Computed values

Calculations on Y2RuPt3Si4 (space group P-4m2) with r2SCAN meta-GGA yield an ε1 at 633 nm of 2.0 and an ε2 at 633 nm of 17.